Calculated properties

According to LC-ωPBE-D3(BJ)/SMD//B3LYP-D4 with no outer waters, the aqueous conversion of [TiF(OH)3(H2O)2]⁻ (distorted octahedral, doublet) to [TiF(OH)3(H2O)]⁻ (trigonal bipyramidal, doublet) (balanced with H2O(l)) (remark: not checked against measurements) has a standard Gibbs energy change (ΔG°, 25 °C) of -4.0 kJ mol⁻¹.
At the ωB97M-V/SMD//B3LYP-D4 with 12 explicit outer waters and a learned potential's vibrations level, the aqueous conversion of [Sn(NH2OH)(OH)(H2O)2]⁺ (seesaw, singlet, ligand bound by 1 O on N, protonated at amine N) to [Sn(NH2OH)(OH)(H2O)2]⁺ (seesaw, singlet, ligand bound by 1 amine N, protonated at O on N) (ligand, in any protonation state: hydroxylamine) (remark: not checked against measurements; unsure by about 10 kJ/mol) shows a standard Gibbs energy change (ΔG°, 25 °C) of 8.0 kJ mol⁻¹.
According to ωB97M-V/SMD//B3LYP-D4 with 12 explicit outer waters and a learned potential's vibrations, the aqueous conversion of [Y(C2H4O7P2)(H2O)4]⁻ (capped trigonal prismatic, singlet, ligand bound by 3 phosphoryl O, protonated at alcohol O) to [Y(C2H5O7P2)(OH)(H2O)5]⁻ (square antiprismatic, singlet, ligand bound by 2 phosphoryl O, protonated at alcohol O and phosphoryl O) (balanced by liquid water; ligand, in any protonation state: 1-hydroxyethane-1,1-diphosphonate) (remark: not checked against measurements; unsure by about 10 kJ/mol) has a standard Gibbs energy change (ΔG°, 25 °C) of 13.0 kJ mol⁻¹.
At the LC-ωPBE-D3(BJ)/SMD//B3LYP-D4 with no outer waters level, the aqueous conversion of [Pb(C3H2O4)2(H2O)]²⁻ (distorted seesaw, singlet, ligand bound by 3 carboxyl O) to [Pb(C3H2O4)2]²⁻ (seesaw, singlet, ligand bound by 4 carboxyl O) (balanced by liquid water; ligand, in any protonation state: malonate) (remark: not checked against measurements) shows a standard Gibbs energy change (ΔG°, 25 °C) of -15.9 kJ mol⁻¹.
According to ωB97M-V/SMD//B3LYP-D4 with no outer waters, the aqueous conversion of [Ti(C2O4)3]²⁻ (distorted octahedral, singlet, ligand bound by 6 carboxyl O) to [Ti(C2O4)3(H2O)]²⁻ (capped octahedral, singlet, ligand bound by 6 carboxyl O) (balanced by liquid water; ligand, in any protonation state: oxalate) (remark: not checked against measurements) has a standard Gibbs energy change (ΔG°, 25 °C) of 30.4 kJ mol⁻¹.
According to PBE0-D3(BJ)/SMD//B3LYP-D4 with no outer waters, the aqueous conversion of [Ni(C3H4N2)3(H2O)3]²⁺ (octahedral, triplet, ligand bound by 3 ring N, protonated at ring N ×3) to [Ni(C3H4N2)3(H2O)]²⁺ (square planar, singlet, ligand bound by 3 ring N, protonated at ring N ×3) (balanced by liquid water; ligand, in any protonation state: imidazole) (remark: not checked against measurements) has a standard Gibbs energy change (ΔG°, 25 °C) of 62.3 kJ mol⁻¹.
According to ωB97M-V/SMD//B3LYP-D4 with no outer waters, the aqueous conversion of [Zr(C6H4NO2)(OH)3(H2O)] (distorted octahedral, singlet, ligand bound by 1 carboxyl O and 1 ring N) to [Zr(C6H4NO2)(OH)3(H2O)2] (octahedral, singlet, ligand bound by 1 carboxyl O) (balanced by liquid water; ligand, in any protonation state: picolinate) (remark: not checked against measurements) has a standard Gibbs energy change (ΔG°, 25 °C) of 31.0 kJ mol⁻¹.
At the r²SCAN-D4/SMD//B3LYP-D4 with no outer waters level, the aqueous conversion of [Zn(C2H2N3)(C2H3N3)(H2O)4]⁺ (octahedral, singlet, ligand bound by 2 ring N, protonated at ring N) to [Zn(C2H3N3)2(OH)(H2O)]⁺ (tetrahedral, singlet, ligand bound by 2 ring N, protonated at ring N ×2) (balanced by liquid water; ligand, in any protonation state: 1,2,4-triazole) (remark: not checked against measurements) shows a standard Gibbs energy change (ΔG°, 25 °C) of 3.5 kJ mol⁻¹.
According to LC-ωPBE-D3(BJ)/SMD//B3LYP-D4 with no outer waters, the aqueous conversion of [Ce(C2H7O7P2)(H2O)7]³⁺ (tricapped trigonal prismatic, singlet, ligand bound by 2 phosphoryl O, protonated at alcohol O and phosphoryl O ×3) to [Ce(C2H7O7P2)(H2O)8]³⁺ (capped square antiprismatic, singlet, ligand bound by 1 phosphoryl O, protonated at alcohol O and phosphoryl O ×3) (balanced by liquid water; ligand, in any protonation state: 1-hydroxyethane-1,1-diphosphonate) (remark: not checked against measurements) has a standard Gibbs energy change (ΔG°, 25 °C) of 27.5 kJ mol⁻¹.
According to ωB97M-V/SMD//B3LYP-D4 with 12 explicit outer waters and a learned potential's vibrations, the aqueous conversion of [SiO(C6H5O)(OH)2]⁻ (tetrahedral, singlet, ligand bound by 1 phenolic O) to [Si(C6H5O)(OH)4]⁻ (trigonal bipyramidal, singlet, ligand bound by 1 phenolic O) (balanced by liquid water; ligand, in any protonation state: phenolate) (remark: not checked against measurements; unsure by about 10 kJ/mol) has a standard Gibbs energy change (ΔG°, 25 °C) of 22.0 kJ mol⁻¹.
At the LC-ωPBE-D3(BJ)/SMD//B3LYP-D4 with no outer waters level, the aqueous conversion of [Sn(C2H3O2)2(OH)2(H2O)2] (octahedral, singlet, ligand bound by 2 carboxyl O) to [Sn(C2H3O2)2(OH)2] (octahedral, singlet, ligand bound by 4 carboxyl O) (balanced by liquid water; ligand, in any protonation state: acetate) (remark: not checked against measurements) shows a standard Gibbs energy change (ΔG°, 25 °C) of -8.8 kJ mol⁻¹.
According to PBE0-D3(BJ)/SMD//B3LYP-D4 with no outer waters, the aqueous conversion of [ReO3(C2HO4)(H2O)2] (distorted octahedral, singlet, ligand bound by 1 carboxyl O, protonated at carboxyl O) to [ReO3(C2HO4)(H2O)] (octahedral, singlet, ligand bound by 2 carboxyl O, protonated at carboxyl O) (balanced by liquid water; ligand, in any protonation state: oxalate) (remark: not checked against measurements) has a standard Gibbs energy change (ΔG°, 25 °C) of -12.8 kJ mol⁻¹.